DFT results

crystal & space group & theory & remark & result \\
\hline
Sc2Zr3N4 & P-3m1 & MACE-MPA-0 (machine-learned potential) & doubtful: the cell is unstable against strain in DFT & G$_H$ 86.66 GPa; Hill Young's modulus E$_H$ 222.8 GPa; elastic constant C$_{11}$ 359.3 GPa; elastic constant C$_{12}$ 95.87 GPa; elastic constant C$_{13}$ 86.00 GPa; elastic constant C$_{33}$ 309.0 GPa \\
NbZr$_5$B$_4$C & C2/m & MACE-MPA-0 (machine-learned potential) & - & G$_H$ 93.76 GPa; Hill Young's modulus E$_H$ 236.0 GPa; highest zone-center phonon frequency of the computed cell 492.2 cm-1; ΔH$_{mix}$ relative to Zr$_5$NbC$_5$ (C2/m) and Zr$_5$NbB$_5$ (C2/m) 10.83 meV atom⁻¹; Voigt-Reuss-Hill Poisson ratio ν$_{VRH}$ 0.258; longitudinal sound speed in the polycrystalline material 6.904 km/s \\
Pb$_6$S$_2$Se$_3$Te & C2/m & DFT-PBEsol & - & G$_H$ 29.42 GPa; Hill Young's modulus E$_H$ 74.45 GPa; Voigt-Reuss-Hill Poisson ratio ν$_{VRH}$ 0.266 \\
SnPbCd$_2$Rb$_4$ & Amm2 & MACE-MPA-0 (machine-learned potential) & - & G$_H$ 5.31 GPa; Hill Young's modulus E$_H$ 13.49 GPa; highest zone-center phonon frequency of the computed cell 153.6 cm-1; Voigt-Reuss-Hill Poisson ratio ν$_{VRH}$ 0.271; longitudinal sound speed in the polycrystalline material 1.997 km/s; transverse sound velocity v$_t$ of the polycrystalline aggregate 1.119 km/s \\